Crystal  Space group  Functional  Result
Ru₂MnAl  P4/mmm  r2SCAN meta-GGA  PDOS(E_F) of ruthenium 4d orbitals per eV per atom of Ru 0.80; PDOS(E_F) of manganese 3d orbitals per eV per atom of Mn 0.39; PDOS(E_F) of aluminum 3p orbitals per eV per atom of Al 0.18
LaMg₂Ga₂  P4/mmm  r2SCAN meta-GGA  PDOS(E_F) of lanthanum 5d orbitals per eV per atom of La 1.01; PDOS(E_F) of lanthanum 4f orbitals per eV per atom of La 0.099; PDOS(E_F) of gallium 4s orbitals per eV per atom of Ga 0.052; PDOS(E_F) of gallium 4p orbitals per eV per atom of Ga 0.44